| Compound | Symmetry | Case | Method | Remark | Result | expt. |
|---|---|---|---|---|---|---|
| lithium rubidium molybdate (RbLiMoO₄) | P6₃, #173 | (0001) slab | DFT-r2SCAN | may be polar | surface formation energy 0.49 J m-2 | - |
| CsVO3 | Pbcm | - | DFT-HSE06 | - | calculated E_g 4.72 eV | optical gap 3.37 eV (powder, indirect transition, Tauc plot) |
| NbCs₃Cl₈ | P6₃mc, #186 | - | r2SCAN+rVV10 | - | shear elastic modulus 6 GPa; Young's modulus E 15 GPa | - |
| Cr₄GeSe₈ | F4̄3m, #216 | - | DFT-r2SCAN | the magnetic order is undecided | magnetic moment 0.00 μB/atom | - |
| Li₃K₃P₂ | R3̄m, #166 | - | DFT-HSE06 | - | calculated E_g 1.85 eV | - |
| CsCl-type calcia | - | - | diffusion Monte Carlo on cohesion (with LDA's fixed nodes) | - | cohesive energy E_coh from diffusion quantum Monte Carlo 5.00 eV/atom | CaO (Fm-3m): cohesive energy 1061 kJ/mol, or 5.498 eV per atom (atomization energy of the solid, per formula unit) |
| NiCaSi₂O₆ | C2/c, #15 | - | r2SCAN+U | - | ΔH_f -2.88 eV/atom | - |
| Nb₂CuS₄ | P3m1, #156 | - | r2SCAN+rVV10 | - | B_0 70 GPa | - |